Crystal  Symmetry  Case  Theory  Remark  Result
intermetallic SrHf$_5$  P2/m  uniaxial strain ε = +2.25% along [010]  rSCAN  -  density of states N(E) averaged over approximately E$_F$ ± 0.2 eV 1.144 states/eV per atom
ordered In$_{0.5}$Ga$_{0.5}$S  P6$_3$mc  biaxially strained by +1.5% in the (0001) plane  PET-MAD-S 1.6+D3(BJ) (machine-learned potential)  -  strain energy E$_s$ 3.732 meV/atom; avg. in-plane stress (+ = tension) 1.618 GPa
ordered In$_{0.5}$Ga$_{0.25}$Al$_{0.25}$N  Cm  -  r2SCAN  -  volume 13.0 Å³/atom
γ-CuBr  F-43m  +3% biaxial strain in the (001) plane, other dimensions held  rev-vdW-DF2  -  strain energy E$_s$ 11.92 meV/atom; avg. in-plane stress (+ = tension) 2.578 GPa
ZrFe6Si6  P6/mmm  -  PBE  doubtful  lattice constant a 4.898 angstrom; c-axis length 7.799 angstrom; ρ$_{calc}$ 6.096 g/cm^3; mean nearest-neighbor separation 2.426 angstrom
MnFe  Pm-3m  -  BLYP  -  volume 11.6 Å³/atom
orthorhombic zinc silicon nitride  Pna2$_1$  under uniaxial strain of +1.5% in the [100] direction, other dimensions fixed  PBEsol  without LO-TO splitting  top zone-centre optical mode 911 cm⁻¹
AlB2As3  P-6m2  at 1 GPa  PBE+D3(BJ)  -  density of states N(E) averaged over approximately E$_F$ ± 0.4 eV 0.260 states/eV per atom